Calculated properties

orthorhombic YSc$_4$Se$_5$ (Immm) by r2SCAN => unscreened free-electron (Drude) plasma energy 5.67 eV, minimum unscreened plasma energy over polarizations 5.58 eV, energy of the lowest-lying plasmon 2.54 eV, optical transparency window width ΔE above the plasmon 0.00 eV, plasmonic quality factor −ε$_1$/ε$_2$ at 633 nm 1.4, percentage of solar radiation absorbed by an opaque slab 37 %
orthorhombic Sc$_2$MgIn$_5$ (Amm2) by r2SCAN => unscreened free-electron (Drude) plasma energy 4.29 eV, minimum unscreened plasma energy over polarizations 4.17 eV, energy of the lowest-lying plasmon 12.19 eV, plasmonic quality factor −ε$_1$/ε$_2$ at 633 nm 0.35, percentage of solar radiation absorbed by an opaque slab 34 %, visible light transmittance of a 10 nm film 18 %